DFT results

* W2SSe2Te (P3m1), (0001) plane strained biaxially by +0.8%: GW (G₀W₀@r2SCAN) computed Eg (direct) 1.266 eV